DFT results

Formula; Theory; Remark; Activation barrier of the forward step, referenced to the local minimum just before the saddle point [eV]; Barrier of the reverse reaction from the nearest minimum on the product side of the transition state [eV]
the reaction CH3CH2CH3* → CH3CH2CH2* + H* on CsCl-type RuSi(110); non-spin-polarized r²SCAN+rVV10//rev-vdW-DF2 in VASP; "the same calculation in rev-vdW-DF2 missed its lab check; these minima needn't be the lowest"; 1.041; 0.064